First-principles data

At the LAK on r2SCAN geometries level, an O atom (bonded to 1 In, 2 Ga and 1 Zn at 1.91 to 2.23 Å) in melt-quenched amorphous InGaZnO4 (quench rate 270 K/ps) (quenched sample no. 7, free of defects) (remark: such values missed their lab check; a learned potential made the glass) shows a ¹⁷O QCC (C_Q) of -1.93 MHz.